DFT results

* amorphous SiO2 functionalized with Si-CH3 at 4.1 groups per nm², etch step (*O)2Si(CH3)2 + HF(g) + HF(g) → (*O)2SiF(CH3) + CH4(g) + HF(g) (HF replacing CH3, with a second HF as the proton's relay), 1.45 nm² slab cell, reaction at the Si with starting bonds of 1.64 and 1.65 Å to O and 1.84 and 1.85 Å to C, of which the 1.85 Å one is cleaved: r2SCAN+rVV10 (remark: one patch of a glass that a learned potential made; one site of one small amorphous model) highest occupied level of the slab (before the step, relative to vacuum) -7.25 eV, lowest unoccupied level of the slab (before the step, relative to vacuum) -1.11 eV, change in the cell's outward dipole (at the transition state, from the surface before the step) -0.47 e Å
* H-terminated Si(111) (one H per surface Si atom), etch step (*Si)SiH(OH)2 + HCl(g) → *SiH + SiHCl(OH)2(g) (HCl breaking the last Si-Si back bond), supercell cross-section 1.15 nm²: r2SCAN+rVV10 (remark: its k-points omit Γ, so the gap may be too wide) highest occupied level of the slab (before the step, relative to vacuum) -4.89 eV, lowest unoccupied level of the slab (before the step, relative to vacuum) -3.46 eV, highest occupied level of the slab (after the step, with any gaseous product gone, relative to vacuum) -5.05 eV
* a-Si3N4 with 4.3 NH2/nm² and 4.3 NH/nm², etch step (*N)2(*NH)Si(NH2) + HF(g) + HF(g) → (*N)2SiF(NH2)···*NH2 + HF(g) (HF adding across the Si-N back bond (to *NH), with a second HF as the proton's relay), at the Si that starts bonded to N at 1.71, N at 1.71, N at 1.81 and N at 1.85 Å, 1.16 nm² cell: r2SCAN+rVV10 (remark: one patch of a glass that a learned potential made; one site of one small amorphous model; the surface is metastable, as it has a lower form) highest occupied level of the slab (before the step, relative to vacuum) -4.52 eV, lowest unoccupied level of the slab (before the step, relative to vacuum) -0.78 eV
* amorphous HfO2 with 6.7 OH per nm², inhibitor layer of (tert-butyl)(dimethylamino)dimethylsilane (bound by SiMe2(tBu)(NMe2) + H* → SiC6H15* + C2H7N), 1.19 nm² cell, 0.8 molecules per nm²: r2SCAN+rVV10 (remark: one patch of a glass that a learned potential made; this layer may not form) highest occupied level of the slab (relative to vacuum) -5.71 eV, lowest unoccupied level of the slab (relative to vacuum) -1.43 eV
* amorphous Al2O3 film surface with an areal OH density of 7.2/nm², inhibitor layer of 1,2-ethanedithiol (bound by ethanedithiol + OH* → C2H5S2* + H2O), 1.11 nm² supercell, coverage of 0.9 molecules/nm²: r2SCAN+rVV10 (remark: one patch of a glass that a learned potential made; the slab has a lower form) highest occupied level of the slab (relative to vacuum) -5.55 eV, lowest unoccupied level of the slab (relative to vacuum) -1.95 eV